First-principles data

Calculations on CrSi2-type tantalum digermanide with DFT (r2SCAN) yield a F_vib including zero-point energy at 50 K of 30 meV per atom, a F_vib including zero-point energy at 100 K of 27 meV per atom, a F_vib including zero-point energy at 200 K of 9 meV per atom, a F_vib including zero-point energy at 298 K of -20 meV per atom, a F_vib including zero-point energy at 600 K of -151 meV per atom and a F_vib including zero-point energy at 1000 K of -385 meV per atom.
With DFT (r2SCAN), we obtain for Mg2ZnWN4 [I-42m] a F_vib including zero-point energy at 50 K of 75 meV per atom, a F_vib including zero-point energy at 100 K of 74 meV per atom, a F_vib including zero-point energy at 200 K of 66 meV per atom, a F_vib including zero-point energy at 298 K of 52 meV per atom, a F_vib including zero-point energy at 600 K of -27 meV per atom and a F_vib including zero-point energy at 1000 K of -185 meV per atom.
Calculations on GeMoO₄ [I4₁md] with r2SCAN+U yield a F_vib including zero-point energy at 50 K of 76 meV per atom, a F_vib including zero-point energy at 100 K of 75 meV per atom, a F_vib including zero-point energy at 200 K of 69 meV per atom, a F_vib including zero-point energy at 298 K of 57 meV per atom, a F_vib including zero-point energy at 600 K of -16 meV per atom and a F_vib including zero-point energy at 1000 K of -166 meV per atom.
With r2SCAN+rVV10, we obtain for BaMo₃Te₃ [P6₃/m] a F_vib including zero-point energy at 50 K of 26 meV per atom, a F_vib including zero-point energy at 100 K of 21 meV per atom, a F_vib including zero-point energy at 200 K of -2 meV per atom, a F_vib including zero-point energy at 298 K of -36 meV per atom, a F_vib including zero-point energy at 600 K of -184 meV per atom and a F_vib including zero-point energy at 1000 K of -440 meV per atom.
With r2SCAN+rVV10, we obtain for SnGe₃S₄ [Pm] a F_vib including zero-point energy at 50 K of 31 meV per atom, a F_vib including zero-point energy at 100 K of 27 meV per atom, a F_vib including zero-point energy at 200 K of 6 meV per atom, a F_vib including zero-point energy at 298 K of -25 meV per atom, a F_vib including zero-point energy at 600 K of -163 meV per atom and a F_vib including zero-point energy at 1000 K of -405 meV per atom.
With DFT (r2SCAN), we obtain for alunite (KAl₃(SO₄)₂(OH)₆) a F_vib including zero-point energy at 50 K of 146 meV per atom, a F_vib including zero-point energy at 100 K of 145 meV per atom, a F_vib including zero-point energy at 200 K of 140 meV per atom, a F_vib including zero-point energy at 298 K of 131 meV per atom, a F_vib including zero-point energy at 600 K of 74 meV per atom and a F_vib including zero-point energy at 1000 K of -48 meV per atom.
With r2SCAN+U, we obtain for BiCrAsO₆ [C2] a F_vib including zero-point energy at 50 K of 71 meV per atom, a F_vib including zero-point energy at 100 K of 70 meV per atom, a F_vib including zero-point energy at 200 K of 61 meV per atom, a F_vib including zero-point energy at 298 K of 45 meV per atom, a F_vib including zero-point energy at 600 K of -38 meV per atom and a F_vib including zero-point energy at 1000 K of -202 meV per atom.
With r2SCAN+U, we obtain for Sr2CrOsO6 [R-3] a F_vib including zero-point energy at 50 K of 61 meV per atom, a F_vib including zero-point energy at 100 K of 60 meV per atom, a F_vib including zero-point energy at 200 K of 49 meV per atom, a F_vib including zero-point energy at 298 K of 31 meV per atom, a F_vib including zero-point energy at 600 K of -62 meV per atom and a F_vib including zero-point energy at 1000 K of -241 meV per atom.
Calculations on Al₂BiSb [I4̄2d] with r2SCAN+rVV10 yield a F_vib including zero-point energy at 50 K of 33 meV per atom, a F_vib including zero-point energy at 100 K of 28 meV per atom, a F_vib including zero-point energy at 200 K of 7 meV per atom, a F_vib including zero-point energy at 298 K of -25 meV per atom, a F_vib including zero-point energy at 600 K of -163 meV per atom and a F_vib including zero-point energy at 1000 K of -406 meV per atom.
With r2SCAN+U, we obtain for spinel MnFe2O4 [Fd-3m] a F_vib including zero-point energy at 50 K of 64 meV per atom, a F_vib including zero-point energy at 100 K of 63 meV per atom, a F_vib including zero-point energy at 200 K of 55 meV per atom, a F_vib including zero-point energy at 298 K of 40 meV per atom, a F_vib including zero-point energy at 600 K of -43 meV per atom and a F_vib including zero-point energy at 1000 K of -210 meV per atom.
Calculations on PtO₂(O₂) [C2/m] with r2SCAN+rVV10 yield a F_vib including zero-point energy at 50 K of 72 meV per atom, a F_vib including zero-point energy at 100 K of 69 meV per atom, a F_vib including zero-point energy at 200 K of 54 meV per atom, a F_vib including zero-point energy at 298 K of 31 meV per atom, a F_vib including zero-point energy at 600 K of -73 meV per atom and a F_vib including zero-point energy at 1000 K of -265 meV per atom.
With r2SCAN+rVV10, we obtain for YAlTe₂ [Pm] a F_vib including zero-point energy at 50 K of 25 meV per atom, a F_vib including zero-point energy at 100 K of 20 meV per atom, a F_vib including zero-point energy at 200 K of -3 meV per atom, a F_vib including zero-point energy at 298 K of -37 meV per atom, a F_vib including zero-point energy at 600 K of -186 meV per atom and a F_vib including zero-point energy at 1000 K of -442 meV per atom.
With r2SCAN+rVV10, we obtain for MgZrCl₆ [P3̄1c] a F_vib including zero-point energy at 50 K of 34 meV per atom, a F_vib including zero-point energy at 100 K of 30 meV per atom, a F_vib including zero-point energy at 200 K of 11 meV per atom, a F_vib including zero-point energy at 298 K of -18 meV per atom, a F_vib including zero-point energy at 600 K of -151 meV per atom and a F_vib including zero-point energy at 1000 K of -385 meV per atom.
With DFT (r2SCAN), we obtain for BaDy₂PdO₅ [P4/mbm] a F_vib including zero-point energy at 50 K of 52 meV per atom, a F_vib including zero-point energy at 100 K of 49 meV per atom, a F_vib including zero-point energy at 200 K of 36 meV per atom, a F_vib including zero-point energy at 298 K of 14 meV per atom, a F_vib including zero-point energy at 600 K of -93 meV per atom and a F_vib including zero-point energy at 1000 K of -291 meV per atom.
Calculations on NiCrTiS₄ [Imma] with DFT (r2SCAN) yield a F_vib including zero-point energy at 50 K of 44 meV per atom, a F_vib including zero-point energy at 100 K of 42 meV per atom, a F_vib including zero-point energy at 200 K of 29 meV per atom, a F_vib including zero-point energy at 298 K of 8 meV per atom, a F_vib including zero-point energy at 600 K of -101 meV per atom and a F_vib including zero-point energy at 1000 K of -302 meV per atom.
With r2SCAN+rVV10, we obtain for Sn₂(BF₄)F₃ [Pnma] a F_vib including zero-point energy at 50 K of 59 meV per atom, a F_vib including zero-point energy at 100 K of 54 meV per atom, a F_vib including zero-point energy at 200 K of 37 meV per atom, a F_vib including zero-point energy at 298 K of 11 meV per atom, a F_vib including zero-point energy at 600 K of -107 meV per atom and a F_vib including zero-point energy at 1000 K of -317 meV per atom.
With DFT (r2SCAN), we obtain for ScGaTeO6 [P-31c] a F_vib including zero-point energy at 50 K of 75 meV per atom, a F_vib including zero-point energy at 100 K of 74 meV per atom, a F_vib including zero-point energy at 200 K of 68 meV per atom, a F_vib including zero-point energy at 298 K of 55 meV per atom, a F_vib including zero-point energy at 600 K of -20 meV per atom and a F_vib including zero-point energy at 1000 K of -173 meV per atom.
Calculations on Mg3WO6 [R-3] with DFT (r2SCAN) yield a F_vib including zero-point energy at 50 K of 72 meV per atom, a F_vib including zero-point energy at 100 K of 71 meV per atom, a F_vib including zero-point energy at 200 K of 63 meV per atom, a F_vib including zero-point energy at 298 K of 49 meV per atom, a F_vib including zero-point energy at 600 K of -29 meV per atom and a F_vib including zero-point energy at 1000 K of -187 meV per atom.
Calculations on ScNbPd₂Sn₂ [Pmn2₁] with DFT (r2SCAN) yield a F_vib including zero-point energy at 50 K of 30 meV per atom, a F_vib including zero-point energy at 100 K of 26 meV per atom, a F_vib including zero-point energy at 200 K of 7 meV per atom, a F_vib including zero-point energy at 298 K of -22 meV per atom, a F_vib including zero-point energy at 600 K of -156 meV per atom and a F_vib including zero-point energy at 1000 K of -394 meV per atom.
Calculations on Cu₂MgSnTe₄ [P4̄2m] with r2SCAN+rVV10 yield a F_vib including zero-point energy at 50 K of 23 meV per atom, a F_vib including zero-point energy at 100 K of 16 meV per atom, a F_vib including zero-point energy at 200 K of -10 meV per atom, a F_vib including zero-point energy at 298 K of -48 meV per atom, a F_vib including zero-point energy at 600 K of -207 meV per atom and a F_vib including zero-point energy at 1000 K of -478 meV per atom.
With r2SCAN+U, we obtain for Sr₆Co₅O₁₅ [C2] a F_vib including zero-point energy at 50 K of 64 meV per atom, a F_vib including zero-point energy at 100 K of 62 meV per atom, a F_vib including zero-point energy at 200 K of 53 meV per atom, a F_vib including zero-point energy at 298 K of 36 meV per atom, a F_vib including zero-point energy at 600 K of -53 meV per atom and a F_vib including zero-point energy at 1000 K of -226 meV per atom.
With DFT (r2SCAN), we obtain for Cu₂MgSiSe₄ [I4̄2m] a F_vib including zero-point energy at 50 K of 33 meV per atom, a F_vib including zero-point energy at 100 K of 28 meV per atom, a F_vib including zero-point energy at 200 K of 8 meV per atom, a F_vib including zero-point energy at 298 K of -22 meV per atom, a F_vib including zero-point energy at 600 K of -158 meV per atom and a F_vib including zero-point energy at 1000 K of -397 meV per atom.
Calculations on Ti₂Ni₂GaSb [I4̄2d] with DFT (r2SCAN) yield a F_vib including zero-point energy at 50 K of 38 meV per atom, a F_vib including zero-point energy at 100 K of 36 meV per atom, a F_vib including zero-point energy at 200 K of 22 meV per atom, a F_vib including zero-point energy at 298 K of -1 meV per atom, a F_vib including zero-point energy at 600 K of -116 meV per atom and a F_vib including zero-point energy at 1000 K of -328 meV per atom.
With r2SCAN+rVV10, we obtain for C4H14MnN8O6 [P-1] a F_vib including zero-point energy at 50 K of 198 meV per atom, a F_vib including zero-point energy at 100 K of 197 meV per atom, a F_vib including zero-point energy at 200 K of 191 meV per atom, a F_vib including zero-point energy at 298 K of 181 meV per atom, a F_vib including zero-point energy at 600 K of 128 meV per atom and a F_vib including zero-point energy at 1000 K of 20 meV per atom.
With r2SCAN+U, we obtain for ScVSbO₆ [C2/c] a F_vib including zero-point energy at 50 K of 73 meV per atom, a F_vib including zero-point energy at 100 K of 72 meV per atom, a F_vib including zero-point energy at 200 K of 66 meV per atom, a F_vib including zero-point energy at 298 K of 52 meV per atom, a F_vib including zero-point energy at 600 K of -23 meV per atom and a F_vib including zero-point energy at 1000 K of -178 meV per atom.
With r2SCAN+rVV10, we obtain for Ba₂ZnAsN [P2₁/m] a F_vib including zero-point energy at 50 K of 29 meV per atom, a F_vib including zero-point energy at 100 K of 24 meV per atom, a F_vib including zero-point energy at 200 K of 1 meV per atom, a F_vib including zero-point energy at 298 K of -33 meV per atom, a F_vib including zero-point energy at 600 K of -179 meV per atom and a F_vib including zero-point energy at 1000 K of -433 meV per atom.
With DFT (r2SCAN), we obtain for wurtzstannite Cu₂MnGeSe₄ a F_vib including zero-point energy at 50 K of 27 meV per atom, a F_vib including zero-point energy at 100 K of 22 meV per atom, a F_vib including zero-point energy at 200 K of 0.0 meV per atom, a F_vib including zero-point energy at 298 K of -34 meV per atom, a F_vib including zero-point energy at 600 K of -180 meV per atom and a F_vib including zero-point energy at 1000 K of -433 meV per atom.
With r2SCAN+rVV10, we obtain for elpasolite cesium silver indium chloride a F_vib including zero-point energy at 50 K of 20 meV per atom, a F_vib including zero-point energy at 100 K of 13 meV per atom, a F_vib including zero-point energy at 200 K of -16 meV per atom, a F_vib including zero-point energy at 298 K of -57 meV per atom, a F_vib including zero-point energy at 600 K of -225 meV per atom and a F_vib including zero-point energy at 1000 K of -507 meV per atom.
Calculations on sodium tetrahydroxyborate [P2₁/c] with r2SCAN+rVV10 yield a F_vib including zero-point energy at 50 K of 184 meV per atom, a F_vib including zero-point energy at 100 K of 183 meV per atom, a F_vib including zero-point energy at 200 K of 177 meV per atom, a F_vib including zero-point energy at 298 K of 167 meV per atom, a F_vib including zero-point energy at 600 K of 114 meV per atom and a F_vib including zero-point energy at 1000 K of 0.0 meV per atom.
With DFT (r2SCAN), we obtain for CuCrHfS₄ [Cm] a F_vib including zero-point energy at 50 K of 40 meV per atom, a F_vib including zero-point energy at 100 K of 36 meV per atom, a F_vib including zero-point energy at 200 K of 21 meV per atom, a F_vib including zero-point energy at 298 K of -4 meV per atom, a F_vib including zero-point energy at 600 K of -124 meV per atom and a F_vib including zero-point energy at 1000 K of -340 meV per atom.
Calculations on Bi₃(TeO₆)(BO₃) [P6₃] with DFT (r2SCAN) yield a F_vib including zero-point energy at 50 K of 70 meV per atom, a F_vib including zero-point energy at 100 K of 67 meV per atom, a F_vib including zero-point energy at 200 K of 55 meV per atom, a F_vib including zero-point energy at 298 K of 36 meV per atom, a F_vib including zero-point energy at 600 K of -59 meV per atom and a F_vib including zero-point energy at 1000 K of -239 meV per atom.
Calculations on Na2CoGeO4 [Pmn21] with r2SCAN+U yield a F_vib including zero-point energy at 50 K of 63 meV per atom, a F_vib including zero-point energy at 100 K of 61 meV per atom, a F_vib including zero-point energy at 200 K of 51 meV per atom, a F_vib including zero-point energy at 298 K of 34 meV per atom, a F_vib including zero-point energy at 600 K of -58 meV per atom and a F_vib including zero-point energy at 1000 K of -234 meV per atom.